First-principles data

crystal  system  functional  remark  log10 of the net rate per site in s⁻¹, ignoring competing reactions (150 °C)  log10 of the net rate per site in s⁻¹, ignoring competing reactions (250 °C)  log10 of the net rate per site in s⁻¹, ignoring competing reactions (350 °C)
a-SiO2 with a surface OH coverage of 4.1 per nm²  reaction O-[C4H12NSi]* + Ru(acac)3 → O-Ru(acac)2* + [C4H12NSi]acac (Ru(acac)3 = tris(acetylacetonato)ruthenium) at a full inhibitor layer of bis(dimethylamino)dimethylsilane (bound by SiMe2(NMe2)2 + H* → SiC4H12N* + C2H7N; 2.1 per nm²), less one molecule per cell,, 1.45 nm² cell, gas at 10 Pa  transition-state theory on HSE06-D3(BJ)//r2SCAN+rVV10  not checked against measurements; one patch of a glass that a learned potential made; the reference layer relaxed to a lower form; the slab has a lower form; with estimated vibrations  -34.4  -28.7  -24.8